First-principles data

| formula | symmetry | case | functional | electron affinity χ [eV] |
|---|---|---|---|---|
| CdHgZnTe$_3$ | Imm2 | (010) facet, 6.9-Å-thick slab | PBE | 3.9 |